DFT results

r2SCAN gives Au3Zn2Al2 [C2/m] a states at the Fermi level of 0.29 per eV per atom.

r²SCAN+rVV10 gives Y4PtTe3 [Cmmm] a states at the Fermi level of 0.53 per eV per atom.

r2SCAN gives Tm2In [P6_3/mmc] a states at the Fermi level of 0.96 per eV per atom.

r2SCAN predicts that Hf3PdAu2Al3 [P-62m] has a states at the Fermi level of 0.27 per eV per atom.